Computed values

We ran DD-PBE0 on HSE06 geometries on a vanadium atom occupying a Hf lattice site in baddeleyite-type HfO2 (charge +2, spin 1/2, about C1 symmetry, nucleus: O with 1 V at 1.87 Å and 3 Hf at 2.29 to 2.78 Å, 2.44 Å from the atom with the most spin) (remark: a lower, rearranged state exists) and found that its isotropic hyperfine interaction with the oxygen-17 nucleus is -20.1 MHz, its ¹⁷O anisotropic HFCC A_aniso (A∥ = A_iso + 2A_aniso) is -16.8 MHz, its ¹⁷O CQ is 2.19 MHz and its net unpaired spin inside the atomic Voronoi polyhedron is 0.103 electrons.
When La on Hf's site next to Ti on Hf's site in HfZrO4 in Pc (polar orthorhombic phase, Hf and Zr in alternate (001) planes, charge 0, spin 1/2, about C1 symmetry, nucleus: O with 1 Ti at 1.86 Å, 1 Zr at 2.24 Å and 1 La at 2.60 Å, 2.23 Å from the atom with the most spin) is calculated with PBEsol on HSE06 geometries (remark: a lower, rearranged state exists), the isotropic hyperfine interaction with the oxygen-17 nucleus is -30.2 MHz, the ¹⁷O anisotropic HFCC A_aniso (A∥ = A_iso + 2A_aniso) is -51.4 MHz, the ¹⁷O CQ is -4.76 MHz and the net unpaired spin inside the atomic Voronoi polyhedron is 0.340 electrons.
We ran DD-PBE0 on HSE06 geometries on a Rh atom occupying a Zn lattice site in wurtzite ZnO (charge +1, spin 1, about C3v symmetry, nucleus: O with 3 Zn at 1.98 Å and 1 Rh at 2.08 Å, 2.08 Å from the atom with the most spin) and found that its isotropic hyperfine interaction with the oxygen-17 nucleus is 0.87 MHz, its ¹⁷O anisotropic HFCC A_aniso (A∥ = A_iso + 2A_aniso) is 1.09 MHz, its ¹⁷O CQ is -2.65 MHz and its net unpaired spin inside the atomic Voronoi polyhedron is -0.024 electrons.
We ran r2SCAN on HSE06 geometries on a pair made of a Li atom occupying a Mg lattice site and a N atom occupying an O lattice site in rock-salt MgO (charge +1, spin 1/2, about C1 symmetry, nucleus: O with 1 N at 1.44 Å, 1 Li at 1.92 Å and 3 Mg at 1.99 to 2.28 Å, 1.44 Å from the atom with the most spin) (remark: this charge is never the stable one; in a test radical the isotropic part was over 25% off the all-electron value) and found that its isotropic hyperfine interaction with the oxygen-17 nucleus is -24.7 MHz and its ¹⁷O anisotropic HFCC A_aniso (A∥ = A_iso + 2A_aniso) is -25.6 MHz.
When a pair made of a Ge atom occupying an Al lattice site and a Ge atom occupying an Al lattice site in alpha-Al2O3 in R-3c (charge +1, spin 1/2, about C3 symmetry, nucleus: O with 4 Al at 1.85 to 1.97 Å, 4.19 Å from the atom with the most spin, mean of 3 alike) is calculated with r2SCAN on HSE06 geometries (remark: this charge is never the stable one; in a test radical the isotropic part was over 25% off the all-electron value), the isotropic hyperfine interaction with the oxygen-17 nucleus is -4.43 MHz and the ¹⁷O anisotropic HFCC A_aniso (A∥ = A_iso + 2A_aniso) is -0.62 MHz.
We ran r2SCAN on HSE06 geometries on a pair made of a Ga atom occupying a Si lattice site and a Zr atom occupying a Si lattice site in alpha-quartz SiO2 (charge 0, spin 1/2, about C1 symmetry, nucleus: O with 1 Ga at 1.93 Å and 1 Zr at 2.05 Å, with the most spin) (remark: HSE06, which gave the structure, may spread the hole too far; in a test radical the isotropic part was over 25% off the all-electron value) and found that its isotropic hyperfine interaction with the oxygen-17 nucleus is -80.6 MHz and its ¹⁷O anisotropic HFCC A_aniso (A∥ = A_iso + 2A_aniso) is -107 MHz.
When a pair made of a Mg atom occupying a Zr lattice site and an Y atom occupying a Zr lattice site in monoclinic ZrO2 in P21/c (charge 0, spin 1/2, about C1 symmetry, nucleus: O with 1 O at 1.32 Å, 1 Mg at 2.30 Å and 1 Zr at 2.32 Å, with the most spin) is calculated with HSE06, the isotropic hyperfine interaction with the oxygen-17 nucleus is -41.7 MHz, the ¹⁷O anisotropic HFCC A_aniso (A∥ = A_iso + 2A_aniso) is -82.5 MHz, the net unpaired spin inside the atomic Voronoi polyhedron is 0.462 electrons, the l = 0 projected spin population in the atom's PAW sphere is 0.008 electrons and the integrated p spin density inside the atomic PAW sphere is 0.389 electrons.
We ran DD-PBE0 on HSE06 geometries on Be on Ga's site next to Hf on Ga's site in beta-Ga2O3 in C2/m (charge +1, spin 1/2, on the Ga site with 4 O at a mean 1.84 Å and the Ga site with 6 O at a mean 2.00 Å, about C1 symmetry, nucleus: O with 1 Be at 1.87 Å and 2 Ga at 2.11 Å, with the most spin) and found that its isotropic hyperfine interaction with the oxygen-17 nucleus is -54.0 MHz, its ¹⁷O anisotropic HFCC A_aniso (A∥ = A_iso + 2A_aniso) is -134 MHz, its ¹⁷O CQ is -14.4 MHz and its net unpaired spin inside the atomic Voronoi polyhedron is 0.921 electrons.
We ran DD-PBE0 on HSE06 geometries on Al on La's site next to Sr on La's site in hexagonal La2O3 in P-3m1 (charge 0, spin 1/2, about C1 symmetry, nucleus: O with 4 La at 2.38 to 2.47 Å, 2.91 Å from the atom with the most spin) (remark: a lower, rearranged state exists) and found that its isotropic hyperfine interaction with the oxygen-17 nucleus is -3.96 MHz, its ¹⁷O anisotropic HFCC A_aniso (A∥ = A_iso + 2A_aniso) is -5.74 MHz, its ¹⁷O CQ is -0.89 MHz and its net unpaired spin inside the atomic Voronoi polyhedron is 0.032 electrons.
When a pair made of a Mo atom occupying an In lattice site and a N atom occupying an O lattice site in cubic In2O3 (charge +1, spin 1/2, on the In site with 6 O at a mean 2.19 Å, about C1 symmetry, nucleus: O with 1 Mo at 2.00 Å and 3 In at 2.27 Å, 2.0 Å from the atom with the most spin) is calculated with DD-PBE0 on HSE06 geometries, the isotropic hyperfine interaction with the oxygen-17 nucleus is -2.65 MHz, the ¹⁷O anisotropic HFCC A_aniso (A∥ = A_iso + 2A_aniso) is -6.09 MHz, the ¹⁷O CQ is 2.06 MHz and the net unpaired spin inside the atomic Voronoi polyhedron is 0.048 electrons.
When a pair made of a Ca atom occupying an Y lattice site and a Ge atom occupying an Y lattice site in cubic Y2O3 (charge +1, spin 1/2, on the Y site with 6 O at a mean 2.28 Å and the Y site with 6 O at a mean 2.28 Å, about C1 symmetry, nucleus: O with 4 Y at 2.20 to 2.36 Å, 2.75 Å from the atom with the most spin) is calculated with r2SCAN on HSE06 geometries (remark: in a test radical the isotropic part was over 25% off the all-electron value), the isotropic hyperfine interaction with the oxygen-17 nucleus is -17.5 MHz and the ¹⁷O anisotropic HFCC A_aniso (A∥ = A_iso + 2A_aniso) is -14.3 MHz.
We ran HSE06 on a Co atom occupying a Ge lattice site in rutile GeO2 (charge 0, spin 1/2, about D2h symmetry, nucleus: O with 3 Ge at 1.87 to 1.94 Å, 4.3 Å from the atom with the most spin, mean of 2 alike) and found that its isotropic hyperfine interaction with the oxygen-17 nucleus is 0.46 MHz, its ¹⁷O anisotropic HFCC A_aniso (A∥ = A_iso + 2A_aniso) is 0.76 MHz, its ¹⁷O CQ is 8.26 MHz, its EFG asymmetry parameter η is 0.14, its net unpaired spin inside the atomic Voronoi polyhedron is -0.004 electrons and its integrated p spin density inside the atomic PAW sphere is -0.004 electrons.
We ran r2SCAN on HSE06 geometries on an Y atom occupying a Ti lattice site in rutile TiO2 in P42/mnm (charge 0, spin 1/2, about C1 symmetry, nucleus: O with 2 Ti at 1.89 to 1.90 Å and 1 Y at 2.18 Å, 2.67 Å from the atom with the most spin) (remark: in a test radical the isotropic part was over 25% off the all-electron value) and found that its isotropic hyperfine interaction with the oxygen-17 nucleus is -5.75 MHz and its ¹⁷O anisotropic HFCC A_aniso (A∥ = A_iso + 2A_aniso) is -5.61 MHz.